Simulation summary

Within r²SCAN, Ta diffusion along the Σ5 (210)[001] symmetric tilt grain boundary in bcc Mo (remark: this method missed its lab check) is found to have an energy of substitutional Ta relative to the lowest-energy Ta configuration there of 0.00 eV and a relative stability of the Ta interstitial/interstitialcy (energy above the lowest-energy Ta state there) of 2.05 eV.